DFT results

Na2OsF7 (P-1) / r²SCAN / theoretical E_gap 1.6 eV
Ag7Mg7Fe3AlO3F27 (P3) / HSE06 / theoretical E_gap 2.8 eV
P2SeS4 (I-4) / TASK / theoretical E_gap 2.4 eV
Zr5C4Sb (No. 51), without spin polarization / r²SCAN / theoretical E_gap 0.0 eV
chalcopyrite ZnGeSb2 (No. 122) / HSEsol / theoretical E_gap 0.6 eV
LiSi3BO8 (No. 1) / HSE06 / theoretical E_gap 7.7 eV
NiP2Se7 (C2/m) / r2SCAN+rVV10 / theoretical E_gap 0.5 eV
GaZnPd2Mn2 (No. 123) / r²SCAN / theoretical E_gap 0.0 eV
GaFe3Mn8Li4O16 (No. 115) / r2SCAN+U / theoretical E_gap 1.3 eV
CaGeO3 wollastonite (No. 2) / TASK / theoretical E_gap 5.7 eV
GeO2 (No. 62) / evGW0 / theoretical E_gap 5.2 eV; vs observed: GeO2 (amorphous): optical gap = 5.63 eV
Ir6Fe11La2 (No. 166) / r²SCAN / theoretical E_gap 0.0 eV